First-principles data

hydroxyl-covered (-111) face of monoclinic-phase HfO<sub>2</sub> with 2.3 singly coordinated and 2.3 bridging OH species per nm², reaction O-H* + MoO2Cl2 → O-MoO2Cl* + HCl at a full inhibitor layer of butanethiol (bound by BuSH + OH* → C4H9S* + H2O; 3.8 per nm²), less one molecule per cell,, 1.31 nm² periodic slab, gas held at 10 Pa; transition-state theory on rev-vdW-DF2//r2SCAN+rVV10 (remark: not checked against measurements; from a constrained structure, not a true saddle; with estimated vibrations); log10 of the net rate per site in s⁻¹, ignoring competing reactions (250 °C) 0.0; log10 of the net rate per site in s⁻¹, ignoring competing reactions (400 °C) 1.6; log10 of the net rate per site in s⁻¹, ignoring competing reactions (550 °C) 1.6
clean (100) surface of TiN, reaction [C2H5O]* + Mo(CO)6 → [C2H5O]Mo(CO)5* + CO at a full inhibitor layer of ethanol (bound by EtOH → C2H5O* + ½ H2; 6.7 per nm²), lateral cell area: 1.78 nm²; r2SCAN+rVV10 (remark: not checked against measurements; from a constrained structure, not a true saddle; its electronic state is in doubt); activation barrier (from the adsorbed state) 4.12 eV